Computed values

formula & case & theory & remark & activation energy (E$_a$) relative to the adsorbed reactant state [eV] & apparent activation energy relative to the gas-phase reactant [eV] \\
\hline
the reaction IrCp(CO)2* → Ir(CO)2* + (Cp)* on Ir(111) precovered with 7.4 O per nm² & 1.61 nm² cell & RPBE//rev-vdW-DF2 & the barrier may be far too high, as the path may not begin at the reactant's lowest pose; DFT didn't follow the whole path & 1.66 & 1.40 \\